According to HSE06 + SOC, a Ge/Si0.03125Ge0.84375Sn0.125 heterostructure grown on Si0.03125Ge0.84375Sn0.125(001) has a conduction band offset (Si0.03125Ge0.84375Sn0.125 relative to Ge) of -0.0530 eV, a valence band offset (Ge relative to Si0.03125Ge0.84375Sn0.125) of -0.0123 eV, a calculated band gap of Ge of 0.427 eV and a calculated band gap of Si0.03125Ge0.84375Sn0.125 of 0.362 eV.